Crystal & Space group & Case & Functional & Remark & Result \\
\hline
a-InGaZnO$_{4}$ model prepared by cooling at 3 K/ps & - & O atom (bonded to 1 In and 2 Ga; 3.86 Å from the defect) at interstitial H (charge -1; as a hydroxyl; nearest metals In at 2.5 Å, Zn at 2.6 Å, In at 2.6 Å, Ga at 2.8 Å and Zn at 2.8 Å) & LAK on r2SCAN geometries & such values missed their lab check; a learned potential made the glass; it may ionize in a larger cell; metals trap two of the electrons, and in HSE06 such forms are almost never as stable as charge +1 & C_Q(¹⁷O) 3.67 MHz \\
Al3Sc & Pm-3m & Ru on Al's site at the antiphase boundary on (111), with a shift of 1/2[1-10] & PBEsol on rescaled r2SCAN geometries (VASP) & not checked against measurements & ΔE$_{seg}$ (site adjacent to the fault plane, nearest position, negative = segregation favored) 0.097 eV; E$_{seg}$ at the most stable site near the fault, negative for binding -0.256 eV \\
amorphous In-Ga-Zn oxide (In:Ga:Zn = 3:1:1) & - & O atom (bonded to 2 In, 1 Ga and 1 Zn; 2.24 Å from the defect) at an O vacancy (charge +2; the missing O was bonded to 2 In and 2 Zn; nearest metals Zn at 2.2 Å, In at 2.4 Å, In at 2.5 Å, Zn at 2.7 Å and Ga at 3.4 Å) & HSE06 on r2SCAN geometries & such values missed their lab check; a learned potential made the glass & C_Q(¹⁷O) -3.45 MHz \\
amorphous In-Zn-O with In:Zn = 1:1 & - & In atom (bonded to 6 O; 2.91 Å from the defect) at interstitial H (charge +1; as a hydroxyl; nearest metals In at 2.3 Å, Zn at 2.5 Å, In at 2.6 Å, In at 2.6 Å and In at 2.9 Å) & r2SCAN & not checked against measurements; a learned potential made the glass; without the cell's charged background, about 0.2 eV higher per unit of positive charge; with the core hole its sign may differ & In 1s XPS binding energy shift (initial-state approximation) referenced to the mean of all In sites in the defect-free film -0.33 eV; initial-state In 1s core-level shift (CLS) from the same atom's binding energy in the pristine structure -0.07 eV \\
anosovite-type Ta$_{3}$N$_{5}$ & - & As atom occupying a Ta lattice site (As$_\text{Ta}$), Wyckoff position 8f, coordinated by 6 N at 2.09 Å on average & r2SCAN with HSE06 band edges & a lower state may be missing; a charge may not be stable & transition level (4+/0) above E$_{v}$ 0.68 eV; transition level (4+/0) below E$_{c}$ 1.59 eV; transition level (0/2-) above E$_{v}$ 1.79 eV; transition level (0/2-) below E$_{c}$ 0.48 eV \\
the reaction NH* → H* + N* on Si-terminated TaSi2(10-12) & - & - & r2SCAN+rVV10//rev-vdW-DF2 & not checked against measurements; the surface itself rearranges & reaction energy with each species adsorbed separately 0.23 eV \\
GaN & - & H–N defect pair (H$_\text{i}$–N$_\text{i}$), charge-state-specific ground-state geometry & HSE06 & not checked against measurements & donor level (+/0) above E$_{v}$ 1.71 eV; dε(+1/0)/dP, referenced to the VBM -4 meV/GPa; pressure dependence of the (+1/0) level depth below E$_{C}$, d(E$_{C}$ − E$_{T}$)/dP 42 meV/GPa \\
amorphous 2:1:1 indium-gallium-zinc oxide & - & Ga atom (bonded to 4 O; 3.35 Å from the defect) at an O vacancy holding one H (charge +1; as H on metal; the missing O was bonded to 2 Ga and 1 Zn; nearest metals Ga at 1.9 Å, Zn at 1.9 Å, Ga at 2.4 Å, Ga at 2.4 Å and Ga at 3.4 Å) & r2SCAN & not checked against measurements; a learned potential made the glass; without the cell's charged background, about 0.2 eV higher per unit of positive charge; with the core hole its sign may differ & Ga 1s XPS binding energy shift (initial-state approximation) referenced to the mean of all Ga sites in the defect-free film -0.04 eV; initial-state Ga 1s core-level shift (CLS) from the same atom's binding energy in the pristine structure 0.10 eV \\
monoclinic ZrO2 & P21/c & interstitial N, charge 0, spin 1/2, about C1 symmetry, nucleus: O with 4 Zr at 2.17 to 2.29 Å, 2.77 Å from the atom with the most spin & HSE06 & this charge is never the stable one & isotropic part of the ¹⁷O hyperfine tensor -14.1 MHz; anisotropic ¹⁷O hyperfine coupling constant b (A∥ = a + 2b) -4.74 MHz; ¹⁷O nuclear quadrupole coupling e²Qq/h -0.80 MHz; EFG asymmetry parameter η 0.41; net spin within the atom's Voronoi cell 0.029 electrons; spin-up minus spin-down s occupation in the atom's PAW sphere 0.002 electrons \\
reaction HCN* → CH* + N* on Si-terminated ZrSi2(021) (axes c < a < b) & - & - & r2SCAN+rVV10//rev-vdW-DF2 & not checked against measurements & reaction energy with each species adsorbed separately -1.20 eV \\
reaction NbBr5(g) + 2 SiCl4(g) + 13/2 H2(g) → NbSi2(s) + 5 HBr(g) + 8 HCl(g) & - & - & ωB97M(2) with measured sublimation enthalpies and rev-vdW-DF2's formation energy of the solid & the same calculation in ωB97M-V missed its lab check & enthalpy of reaction at 298 K 7.09 eV \\
Al-doped 180° (110) domain wall (Al on the Hf site) in the polar orthorhombic Pca2_1 phase of Hf$_{0.5}$Zr$_{0.5}$O$_{2}$ & - & with the tetragonal pattern reversed and the polar layers in register, cations ordered in planes that alternate along c, charge -1, defect at (0.5, 0.5, 0) of the non-polar parent's cell, one defect per 74 Å² of wall & r2SCAN+rVV10 & - & minimum Al bond length at the lowest-energy domain-wall site 1.88 angstrom; net atomic charge of Al from Bader analysis, most stable site at the DW 2.59 e; shortest aluminum bond in the energetically preferred domain 1.90 angstrom; Q$_{B}$(Al), lower-energy domain 2.59 e \\
BF$_{3}$/Si(110):H, with each top-layer Si bonded to a single H & - & intact molecule, surface coverage 0.80 nm^-2 & r2SCAN+rVV10 & - & slab deformation energy 0.01 eV; adsorbate distortion energy 0.01 eV; interaction energy (E$_{int}$) of the distorted fragments, adsorbate and surface -0.22 eV; adsorption energy contribution from nonlocal vdW correlation -0.11 eV; ΔE$_{ZPE}$ on adsorption 0.01 eV; highest normal-mode wavenumber of the adsorbate in the harmonic approximation 1448 1/cm \\
amorphous SiO$_{2}$ surface with a coverage of 4.1 OH/nm² & - & etch step (*O)SiF3 + COF2(g) → *OCOF + SiF4(g) (COF2 breaking the last Si-O back bond; once the site has reacted with 2 HF), four-coordinate Si site, Si-F = 1.56/1.57/1.57 Å and Si-O = 1.60 Å in the initial state, 1.60 Å bond dissociates, 1.45 nm² periodic cell & transition-state theory on r2SCAN+rVV10 & this method missed its lab check on barriers; one patch of a glass that a learned potential made; one site of one small amorphous model; the surface is metastable, as it has a lower form & decadic logarithm of the barrier-crossing frequency per vacant site in s⁻¹ from the gas at 1 Torr and 25 °C -21.2; decadic logarithm of the barrier-crossing frequency per vacant site in s⁻¹ from the gas at 1 Torr and 250 °C -12.0; decadic logarithm of the barrier-crossing frequency per vacant site in s⁻¹ from the gas at 1 Torr and 600 °C -6.9; base-10 logarithm of the first-order rate constant in s⁻¹ for reaction of the adsorbed reactant at 25 °C -17.8; base-10 logarithm of the first-order rate constant in s⁻¹ for reaction of the adsorbed reactant at 250 °C -5.6; base-10 logarithm of the first-order rate constant in s⁻¹ for reaction of the adsorbed reactant at 600 °C 0.9 \\
fluorinated α-Al2O3(1-102), with 8.2 terminal F and 8.2 bridging F per nm² & - & etch step *AlF3 + HCl(g) → *AlF3-Cl + H (on 1 O) (HCl splitting its H-Cl bond), simulation box with 1.22 nm² in-plane area & rev-vdW-DF2//r2SCAN+rVV10 & not checked against measurements; the surface is metastable, as it has a lower form & binding energy of the reactant to the surface (negative if bound) -0.28 eV \\
reaction Al(AsH$_{3}$)(g) + e⁻ → Al⁻(g) + AsH$_{3}$(g) & - & - & B2GP-PLYP-D3(BJ)//ωB97X-D3(BJ) & not checked against measurements & 0 K thermochemical limit for the reaction -0.06 eV \\